{"formula": "one H atom captured in an O vacancy in a-InGaSnO_x (In:Ga:Sn = 4:1:1)", "xc": "HSE06", "remark": "a learned potential made the glass; not checked against measurements; leaves out levels buried in the valence band; some of its traps are shallow in r2SCAN, and may ionise in a larger cell", "scatter (standard deviation) over sites of the occupied Kohn-Sham defect level, q = -1 [eV]": 0.32}
{"formula": "hydrogen interstitial (H_i) in amorphous Sn-Zn oxide with Sn:Zn = 1:2", "xc": "HSE06 (relaxed in HSE06)", "remark": "a learned potential made the glass; not checked against measurements; leaves out levels buried in the valence band; some of its traps are shallow in r2SCAN, and may ionise in a larger cell", "standard deviation of the filled Kohn-Sham defect-level position over sites, q = -1, as OH beside two trapped electrons [eV]": 0.32}
{"formula": "oxygen vacancy in amorphous indium–silicon oxide (In:Si atomic ratio 5:1)", "xc": "HISS", "remark": "a learned potential made the glass; leaves out levels buried in the valence band; some of its traps are shallow in r2SCAN, and may ionise in a larger cell", "scatter (standard deviation) over sites of the occupied Kohn-Sham defect level, q = 0 [eV]": 0.61}
{"formula": "H interstitial in amorphous In-Ga-Sn-O (In:Ga:Sn = 1:1:1)", "xc": "DD-PBE0", "remark": "a learned potential made the glass; not checked against measurements; leaves out levels buried in the valence band; some of its traps are shallow in r2SCAN, and may ionise in a larger cell", "standard deviation of the filled Kohn-Sham defect-level position over sites, q = -1, as OH beside two trapped electrons [eV]": 0.48}
{"formula": "oxygen vacancy in amorphous indium–tungsten oxide (In:W atomic ratio 5:1)", "xc": "DD-PBE0", "remark": "a learned potential made the glass; leaves out levels buried in the valence band", "scatter (standard deviation) over sites of the occupied Kohn-Sham defect level, q = 0 [eV]": 0.40}